Simulation summary

Pt₆HfSi₄ (P6̄m2) by HSE06 => computed bandgap energy 0.00 eV